## Si$_{4}$Ge$_{2}$CSn (P3m1)
r2SCAN results
remark: doubtful: the cell and its end members may not have kept one structure
mixing energy relative to Si$_{4}$Ge$_{3}$Sn and Si$_{4}$C$_{3}$Sn in the P3m1 structure: 147.3 meV/atom